Computed values

CrB-type NbB (space group Cmcm); r²SCAN; rms electron velocity at the Fermi level 6.82 10⁵ m/s; a-axis plasma energy ħω_p 4.20 eV; plasma frequency ω_p along b 5.17 eV; plasma energy along the c direction 5.28 eV
AgCuAl2Te4 (space group I-4); Boltzmann equation in r2SCAN+rVV10; off-diagonal share of the lattice thermal conductivity at 300 K from r2SCAN Boltzmann transport 2.00 %; lattice thermal conductivity anisotropy ratio κ_max/κ_min at 300 K (BTE, r2SCAN) 1.23; smallest eigenvalue of the κ_L tensor at 300 K (r2SCAN-BTE) 3.40 W/(m K); mean relative phonon linewidth at 300 K (BTE, r2SCAN) 1.61 %; isotropically averaged lattice contribution to the thermal conductivity at 300 K (vdW-corrected r2SCAN) 3.92 W/(m K)
Ga2VO4 (space group Imma); HSE (remark: without scattering by spins); a-axis lattice thermal conductivity at 300 K (BTE, HSE06) 24.74 W/(m K); HSE06-BTE κ_l ∥ b at 300 K 24.82 W/(m K); phonon thermal conductivity along c at 300 K from Boltzmann transport calculations with the HSE06 hybrid functional 26.23 W/(m K); isotropic average of κ_l at 300 K in the absence of isotopic disorder (HSE06 Boltzmann transport calculation) 25.47 W/(m K); κ_L along the highest-κ_L direction (BTE, HSE06, 300 K) 26.23 W/(m K)
HfSrP2 (space group R-3m); r²SCAN; cutoff MFP giving half of the total lattice thermal conductivity at 300 K by the BTE with the r2SCAN meta-GGA 27.5 nm; four-phonon scattering rate of heat-carrying phonons normalized to their total rate at 300 K (Boltzmann equation, r2SCAN functional) 8.1 %; r2SCAN isotope effect P = (κ_pure − κ_nat)/κ_nat on the lattice thermal conductivity at 300 K 1.5 %
K3AsSe3 (100) surface (space group P213); r2SCAN+rVV10; E_surf 0.30 J/m^2
Al4CdAs4Se (space group R3m); r2SCAN+rVV10 with independent particles and HSE06's gap; difference in optical absorption threshold between polarizations 0.11 eV; IPA optical dielectric constant 7.75; theoretical maximum solar cell efficiency for a film 500 nm thick 10.5 %; abs. coeff. (589 nm) 0.00 per μm
anti-Ruddlesden-Popper Ca4Sb2O (space group I4/mmm); r²SCAN; formation enthalpy -1.86 eV per atom
LaAu2 (space group P6/mmm), no spin; r²SCAN; incompressibility 82 GPa